Simulation summary

r2SCAN meta-GGA gives N at the Σ9 (114)[1-10] symmetric tilt grain boundary in fcc Cu (interstitial, 0.92 solute atoms per nm²) (remark: a lower structure may exist) a minimum N-Cu internuclear distance of 1.95 angstrom, a Bader partial charge on the N solute of -1.23 e and an extra boundary-normal displacement of the grains compared with the clean boundary (positive = expansion) of 0.08 angstrom.